Calculated properties

| Formula | System | Theory | Remark | Result |
|---|---|---|---|---|
| Cu at the coincidence interface of Rh(111) with N-terminated TiN(111) | one solute atom per 1.00 nm², matched at 16:13 surface cells, rotated by 13.9°, TiN strained by -0.4% and -0.4% | RPBE | not checked against measurements; an idealized interface, with no sites tried inside the TiN | segregation energy from a substitutional site in bulk Rh (negative if bound) (most stable site) -0.46 eV |
| gas-phase dissociative ionization e⁻ + InCl2(NMe2) → InCl2⁺ + NMe2 + 2 e⁻ | - | PBE0-D3(BJ)//ωB97X-D3(BJ) | not checked against measurements | thermochemical threshold energy at 0 K 10.34 eV |
| a Si dangling bond (backed by two Si and one O) near the interface of HfO2/SiO2 on Si(001) | 0.5 Å into the Si from interface 4, the lower (001) face of Si against SiO2, total charge 0, reaction: Si-H + NH3 → Si-NH2 + H2 | RPBE | one path at one site in one model; not checked against measurements | forward barrier 2.50 eV |
| polar o-phase (Pca21) HfO2 containing uncompensated O vacancies at a site concentration of 6.25% | stress-free, Hf32O60 cell, uniform polarization reversal through the tetragonal structure | DFT-r2SCAN | the same calculation in r2SCAN+rVV10 missed its lab check; real films switch at far lower fields | intrinsic coercive field from the path's steepest slope (forward) 17.9 MV/cm; intrinsic coercive field from the path's steepest slope (backward) 17.9 MV/cm |